DD-RSH-CAM with spin-orbit coupling predicts that ThPd₂La₄Te₈ (I4̄) has a calculated Eg^dir − Eg (DD-RSH-CAM) of 0.00 eV.